Computed values

the gas-phase protolysis Al(CH3)3 + CH3CH2OH → Al(CH3CH2O)(CH3)2 + CH4
functional: PBE0-D3(BJ)//ωB97X-D3(BJ)
ΔH of reaction at 298 K: -140.6 kJ/mol